Calculated properties

HfO2 on Si(110) with an interfacial SiO2 layer, Hf atom (bonded to 1 H at 1.84 Å and 5 O at 1.92 to 2.30 Å; bonded to the added H; 2.0 Å into the amorphous HfO2 from the SiO2/HfO2 interface nearest the channel's lower face) at interstitial H (charge -1; 0.3 Å into the amorphous HfO2 from the SiO2/HfO2 interface nearest the channel's lower face) in a stack by PBEsol ΔSCF on HSE06 geometries (remark: atoms' shifts narrowly missed their lab check; one small model of the interface; a final state kept from drawing electrons into an empty level; the frozen core made Hf's shifts 21% too large in test molecules) → Hf 4f chemical shift from the average binding energy in the bulk-like region of the amorphous HfO2 in the absence of the defect -1.17 eV, hafnium 4f chemical shift excluding final-state screening, referred to the average photoemission line inside the amorphous HfO2 film without the defect -1.20 eV, ΔBE(Hf 4f), final-state component, w.r.t. avg. BE inside defect-free a-HfO2 0.03 eV
amorphous InGaZnO4 with 6.9 OH per nm², band of the bend of OH bonded to Al and In (the lower in wavenumber of 2 such; 2 modes per cell) at the reacting site after the step O-H* + AlMe3 → O-AlMe2* + CH4, 1.2 nm² cell by DFT (PBEsol) (remark: not checked against measurements; one small patch, and a learned potential made the glass; the product may have lower forms; less sure, as it couples to atoms that were held; rough, from few k-points) → infrared intensity per cell, sum of the two in-plane polarizations 56 km/mol